Computed values

We ran DFT (r2SCAN) on Sr2MgAg3Zn4 [P-4m2] and found that its enthalpy of formation is -0.19 eV/atom.